Calculated properties

According to MACE-MPA-0 (machine-learned potential), NbSi<sub>6</sub>C<sub>7</sub> [No. 160] has a ΔH<sub>f</sub> of -0.18 eV/atom. According to MACE-MPA-0 (machine-learned potential), MgAl<sub>2</sub>HfO<sub>6</sub> [No. 155] has a ΔH<sub>f</sub> of -3.11 eV/atom.